1. Be2GeCN4 [I-4]: r2SCAN meta-GGA formation energy -0.5 eV/atom
2. ZnCaSi$_2$O$_6$ clinopyroxene: r2SCAN meta-GGA formation energy -2.9 eV/atom
3. Cu$_4$Ni$_{15}$Fe [P2$_1$/m]: r2SCAN meta-GGA formation energy 0.0 eV/atom
4. PaGdO$_4$ [I4$_1$/amd]: r2SCAN meta-GGA formation energy -4.0 eV/atom
5. Hf$_9$Mg$_6$N$_{16}$ [P2]: HSE06 hybrid DFT formation energy -1.5 eV/atom
6. AgIn$_5$Hf$_2$B$_8$O$_{24}$ [P-1]: r2SCAN meta-GGA formation energy -2.5 eV/atom
7. PdSeO$_3$ (palladium selenite) [P2$_1$/m]: HSE06+D3 formation energy -0.6 eV/atom
8. Zr$_2$Si$_2$SeS [P4mm]: r2SCAN meta-GGA formation energy -1.3 eV/atom
9. TiZr$_3$C$_2$N$_2$ [R-3m]: r2SCAN meta-GGA formation energy -1.5 eV/atom
10. Cs2W2O7 [P-1]: r2SCAN meta-GGA formation energy -2.3 eV/atom
11. HfMgSc$_2$As$_4$ [I4/mmm]: r2SCAN meta-GGA formation energy -1.3 eV/atom
12. NaZn13-type Cu$_{13}$Ba: r2SCAN meta-GGA formation energy 0.0 eV/atom